First-principles data

r2SCAN + T-matrix and Boltzmann transport run on BN (space group F-43m), interstitial F, charge +1, no free-carrier scattering, 1e20 defects/cm³ (remark: this method missed its lab check on dopants that give free carriers; the defect's scattering is probably a little low) finished: lattice thermal conductivity at 300 K (with only the defect's force-constant change, as if it had no mass) = 476 W/(m K)
PBEsol (partly with r2SCAN force constants) + T-matrix and Boltzmann transport run on ZB gallium arsenide, Ca on the Ga site (Ca_Ga), q = -1, without phonon-carrier scattering (remark: the same calculation in r2SCAN missed its lab check on dopants that give free carriers; the defect's scattering is probably a little low; from a small supercell, whose images affect the defect strongly) finished: lattice thermal conductivity at 300 K (1e17 defects/cm³) = 35.8 W/(m K), lattice thermal conductivity at 300 K (1e18 defects/cm³) = 34.5 W/(m K), lattice thermal conductivity at 300 K (1e19 defects/cm³) = 28.7 W/(m K), lattice thermal conductivity at 300 K (1e20 defects/cm³) = 17.0 W/(m K), lattice thermal conductivity at 300 K (1e21 defects/cm³) = 7.04 W/(m K)